Within r2SCAN+rVV10, the reaction Si2H6(g) → SiH3* + SiH3* (dissociative adsorption) at the two atoms of one dimer (bare As and bare As) on clean GaAs(001)-β2(2×4) (the dimer is a top one, 2.55 nm² cell) is found to have a smaller of the two new silicon–arsenic bond lengths in the product structure of 2.35 Å and a final-state Si–As bond length (longer of the two bonds formed) of 2.38 Å.